First-principles data

MoO2Cl2(ads) on CH3-precovered Mo(110) with a CH3 areal density of 3.6 × 10^14 cm⁻² (surface cell area 1.12 nm²) was studied in r²SCAN+rVV10//rev-vdW-DF2 (remark: the same calculation in rev-vdW-DF2 missed its lab check on clean surfaces; it may split as it lands), where its ΔE_ads relative to the clean surface (positive = weaker adsorption) equals 0.58 eV.
Within optB88-vdW//rev-vdW-DF2, Si3H8 adsorbed on the Si-precovered (2.6 nm⁻²), Ni/Si-terminated (111) surface of NiSi (surface cell area 1.16 nm²) (remark: the same calculation in rev-vdW-DF2 missed its lab check on clean surfaces; an adsorbed state may be short-lived) is found to have a ΔE_ads relative to the clean surface (positive = weaker adsorption) of 0.03 eV.
HCOO adsorbed on Ru(0001) precovered with 0.6 cymene per nm² (1.59 nm² cell, cymene: p-cymene) was studied in rev-vdW-DF2 (remark: this method missed its lab check on clean surfaces; the clean surface's cell may differ in width), where its ΔE_ads relative to the clean surface (positive = weaker adsorption) equals -0.02 eV.
Within rev-vdW-DF2, H2* on Cl-precovered Rh(111), 7.0 Cl nm⁻² (surface cell area 1.01 nm²) (remark: this method missed its lab check on clean surfaces; it may split as it lands; it binds differently on the clean surface) is found to have a ΔE_ads relative to the clean surface (positive = weaker adsorption) of 0.45 eV.
Ir(MeCp)(chd) adsorbed on Ir(111) precovered with 5.6 NH per nm² (1.61 nm² cell, chd: 1,3-cyclohexadiene) was studied in optB88-vdW//rev-vdW-DF2 (remark: the same calculation in rev-vdW-DF2 missed its lab check on clean surfaces; the layer has a lower arrangement that the search missed; the search may have missed a lower arrangement of the layer; it binds differently on the clean surface), where its ΔE_ads relative to the clean surface (positive = weaker adsorption) equals 0.06 eV.
SiH4 on the Si-terminated TiSi2(111) slab (Strukturbericht C54, initial Cl adatom density 10.3 per nm²) (surface cell area 1.36 nm²) was studied in rev-vdW-DF2 (remark: this method missed its lab check on clean surfaces; the surface itself rearranges; the layer rearranges into a lower form than its reference; a pose with a barely broken bond is lower; an adsorbed state may be short-lived; the layer has a lower arrangement that the search missed; may include a further rebuilding of the surface), where its ΔE_ads relative to the clean surface (positive = weaker adsorption) equals 0.00 eV.